First-principles data

We ran r²SCAN+rVV10 on the reaction PH2C(CH3)3(g) → PH2* + C(CH3)3* (dissociative adsorption; the two halves go to the two atoms of one dimer) at whichever two nearby dimer atoms give the lowest path (bare Si and bare Si) on clean (001) surface of silicon with 2×1 periodicity (surface cell area 2.36 nm²) and found that its length of the new P-Si bond in the product is 2.27 Å and its length of the new C-Si bond in the product is 1.92 Å.